{"formula": "monoclinic B3CK2N2Sr", "sg": "No. 5", "xc": "r²SCAN+rVV10", "V/N [A^3/atom]": 24.8}
{"formula": "monoclinic Ca7F48LiMg16", "sg": "No. 3", "xc": "r²SCAN", "V/N [A^3/atom]": 12.9}
{"formula": "rhombohedral HfO6Sr4", "sg": "No. 167", "xc": "r²SCAN", "bulk modulus B_0 [GPa]": 97}
{"formula": "orthorhombic Ac2HfS5", "sg": "No. 62", "xc": "r²SCAN", "calculated density [g/cm^3]": 7.00, "energy relative to competing phases [meV atom⁻¹]": -29, "E_coh [eV atom⁻¹]": 5.81}
{"formula": "triclinic B4BiO12Sc2Y", "sg": "No. 1", "xc": "HSEsol", "V/N [A^3/atom]": 11.2}
{"formula": "tetragonal Ga6TiV", "sg": "No. 123", "xc": "r²SCAN+rVV10", "shear modulus μ [GPa]": 93, "Young modulus [GPa]": 224}
{"formula": "cubic Ca6O8Zr", "sg": "No. 225", "xc": "r²SCAN0", "V/N [A^3/atom]": 14.3}
{"formula": "tetragonal As4Be2SiSn", "sg": "No. 82", "xc": "r²SCAN", "formation energy per atom [eV atom⁻¹]": -0.26}
{"formula": "hexagonal Te5TlZr4", "sg": "No. 187", "xc": "r²SCAN+rVV10", "Wulff-shape surface energy Σγ_hkl A_hkl/ΣA_hkl [J/m^2]": 0.66, "percentage of total facet area from the dominant form in the equilibrium morphology [%]": 54, "flatness of the Wulff construction": 2.55, "elongation of the equilibrium crystal habit": 1, "equilibrium morphology sphericity": 0.79, "energy of formation for a particle 5 nanometres in size [eV atom⁻¹]": -0.800}
{"formula": "LiZnCl3", "sg": "R-3", "case": "(10-11) surface", "xc": "r²SCAN", "surface energy γ [J/m^2]": 0.15}
{"formula": "orthorhombic Br6Pb4Te", "sg": "No. 44", "xc": "G0W0@r²SCAN (with r²SCAN's spin-orbit coupling added)", "calculated smallest direct gap from G0W0 with spin-orbit coupling [eV]": 2.04, "calculated ΔE_g (direct minus fundamental, SOC-corrected G0W0) [eV]": 0.15}
{"formula": "rhombohedral Ca3NaO6Ta", "sg": "No. 167", "xc": "HSE", "calculated electronic band gap [eV]": 5.62}
{"formula": "monoclinic InLa47NNi15", "sg": "No. 8", "xc": "r²SCAN", "calculated density [g/cm^3]": 6.48, "energy relative to competing phases [meV atom⁻¹]": 36, "E_coh [eV atom⁻¹]": 4.29, "Fermi-level density of states [per eV per atom]": 1.02}
{"formula": "monoclinic Ca8Ge15MoO40", "sg": "No. 6", "xc": "r²SCANh", "V/N [A^3/atom]": 10.8}
{"formula": "tetragonal CaGeMn2Na2O12V2", "sg": "No. 142", "xc": "r²SCAN", "formation energy per atom [eV atom⁻¹]": -2.43}
{"formula": "orthorhombic As4RbRhRu3Sr", "sg": "No. 25", "xc": "r²SCAN", "net magnetization [μB per atom]": 0.00}
{"formula": "wurtzite beryllium selenide", "xc": "HSE", "calculated lowest direct bandgap [eV]": 5.01, "experiment": "BeSe (zincblende, F-43m): smallest direct gap 5.5 eV (direct gap at zone centre)"}
{"formula": "cubic GaOs2V", "sg": "No. 225", "xc": "r²SCAN", "net magnetization [μB per atom]": 0.00}
{"formula": "monoclinic N17O4Zr18", "sg": "No. 12", "xc": "r²SCAN", "shear modulus μ [GPa]": 112, "Young modulus [GPa]": 279}
{"formula": "orthorhombic BFe2Mn (101)", "sg": "No. 62", "xc": "r²SCAN", "workfunction [eV]": 3.96}
{"formula": "hexagonal N2ScSnZr2 (20-23)", "sg": "No. 194", "xc": "r²SCAN", "surface energy γ [J/m^2]": 1.55}
{"formula": "β-titanium tribromide", "xc": "r²SCAN+rVV10", "calculated lowest direct bandgap [eV]": 0.56}
{"formula": "rhombohedral Se4W3", "sg": "No. 148", "xc": "r²SCAN+rVV10", "V/N [A^3/atom]": 21.3}
{"formula": "monoclinic Bi3S6Sb", "sg": "No. 11", "xc": "r²SCAN+rVV10", "V/N [A^3/atom]": 24.9}